Calculated properties

formula, space group, case, functional, substitution energy [eV]
rhombohedral ZnSiN2, R3m, "Bi_Zn, 1-in-7 replacement", PBE+D3(BJ), 4.00